Formula & Symmetry & Case & Functional & Remark & Ionization potential [eV] & experiment \\
\hline
Te$_{8}$S & C2, no. 5 & (100) slab, d$_{slab}$ = 7.4 Å & GGA-PBE & - & 4.68 & - \\
CdHgZn2S4 & P3m1 & (11-20) surface, 9.8 Å film & HSE06@PBE & - & 6.46 & - \\
Hf$_{3}$SiO$_{8}$ & Cmmm, no. 65 & (100) slab, d$_{slab}$ = 9.9 Å & BLYP & - & 6.20 & - \\
low quartz (silica) & - & (0001) slab, d$_{slab}$ = 5.5 Å & GGA-PBEsol & - & 8.33 & SiO2 (amorphous): ionisation energy = 9.4 eV \\
ordered Sn$_{0.5}$Ge$_{0.5}$HfO$_{3}$ & - & isolated sheet & optB88-vdW & doubtful & 5.99 & - \\
HfZrO4 & P21/m & (010) surface, 5.4 Å film & GGA-PBEsol & - & 5.84 & - \\
ordered AlSe$_{0.5}$S$_{0.5}$ & P3m1, no. 156 & isolated sheet, 2 monolayers & HSE06@PBE & - & 6.31 & - \\
ordered In$_{0.6}$Ga$_{0.4}$P$_{0.8}$As$_{0.2}$ & R3m, no. 160 & (11$\bar{2}$0) slab, d$_{slab}$ = 4.1 Å & GGA-PBE & - & 5.42 & - \\
InGaS2 & P3m1 & sheet, 1 layer & DFT-LDA & doubtful & 6.27 & - \\
thortveitite-type Cd2As2O7 & C2/m & (110) surface, 11.1 Å film & PBE0@PBE & - & 9.02 & - \\
SnBiSbTe$_{4}$ & R3m, no. 160 & isolated sheet, 2 monolayers & DFT-LDA & doubtful & 5.02 & - \\
zinc-blende AlAs & F-43m & (110) surface, 10.1 Å film & rSCAN & - & 5.66 & AlAs (F-43m): ionisation energy = 6 eV \\
Al$_{2}$CS & R$\bar{3}$m, no. 166 & (11$\bar{2}$0) slab, d$_{slab}$ = 6.4 Å & GGA-PBE & - & 4.71 & - \\
CuPt-ordered In$_{0.5}$Ga$_{0.5}$Sb & R3m, no. 160 & (11$\bar{2}$0) slab, d$_{slab}$ = 9.1 Å & PBE+D3 & - & 4.59 & - \\
In$_{2}$NP & P3m1, no. 156 & (11$\bar{2}$0) slab, d$_{slab}$ = 3.8 Å & GGA-PBEsol & - & 5.40 & - \\
Al$_{5}$GaN$_{6}$ & - & film, in (10$\bar{1}$0) orientation,, ~9 Å thick ({11-20} of the parent hexagonal lattice), outermost Al replaced by Sc & GGA-PBEsol & - & 3.86 & - \\